Within DFT (r2SCAN), a neutral Pt vacancy (next to 2 Ge and 10 Pt) in Pt5Ge [C2/m] (36-atom cell, Pt-rich) is found to have a defect formation energy of 0.6 eV.
Within N12, hexagonal Ag3 Al1 Zn3 [P63/m, #176] is found to have a density of states within about 0.4 eV of the Fermi level of 0.240 states/eV per atom.
Within DFT (PBEsol), monoclinic Au2 Sn2 Sr3(001) [C2/m, #12] (15.1-Å-thick slab) is found to have a density of states within about 0.2 eV of the Fermi level of 0.824 states/eV per atom.
rhombohedral Cr2 K2 O8 Sr1 [R-3m, #166] was studied in PET-OMAD-S (machine-learned potential), where its bulk modulus equals 41 GPa.